DFT results

DFT (r2SCAN) gives Co1 Ru7 (space group P-6m2) a formation enthalpy of 0.1 eV/atom.
PBE0 predicts that Ag3 Ca3 F18 In1 La2 (space group P3) has a formation enthalpy of -3.3 eV/atom.
HSE06+D3 predicts that Bi2 Pb1 Te4 (space group R-3m) has a formation enthalpy of -0.3 eV/atom. In the lab, Bi2 Pb1 Te4 (R-3m) shows a formation enthalpy of -168.5 kJ/mol (298 K).
DFT (r2SCAN) gives S4 Si1 Sr2 (space group Pnma) a formation enthalpy of -1.8 eV/atom.
r2SCAN0 gives Hf7 Lu1 O16 (space group Fm-3m) a formation enthalpy of -3.7 eV/atom.
HSEsol gives Ca1 Sc2 Se4 (space group P2/m) a formation enthalpy of -2.0 eV/atom.
hybrid DFT (HSE06) gives Gd2 O5 Zr1 (space group Cmcm) a formation enthalpy of -3.6 eV/atom.
DFT (r2SCAN) gives Ga1 O3 Ta1 (space group C2/m) a formation enthalpy of -2.3 eV/atom.